DFT results

compound	symmetry	theory	result
Ru3ZnGaAl3	P4mm	r2SCAN	formation energy per atom -0.54 eV/atom
TiC electrode on a HfO2/SiO2 bilayer (2.1 nm/0.5 nm) with the oxygen plane missing 3 of its atoms, the contact plane missing 4 and the second plane containing 4 nitrogen	-	LDA	transistor threshold voltage VTH 0.0600 V; log10 gate leakage -2.99 A/cm²; 2D carrier density in the channel 11.5 10¹²/cm²; effective work function of the gate electrode (Φm,eff) 4.26 eV; separation work 10.9 J m-2
rhombohedral cesium germanium trichloride	R3m	HSE06	calculated minimum direct band gap 2.43 eV
rubidium hexafluorobismuthate	R-3	HSE06	calculated minimum direct band gap 5.41 eV